First-principles data

With DFT-HSE06, we obtain for Cu2AgAl3S6 (space group C2, #5) (remark: doubtful: it includes the strain energy of another functional's geometry) an energy relative to the composition-weighted average of CuAlS2 and AgAlS2 in their P-4m2 forms of 11.80 meV per atom.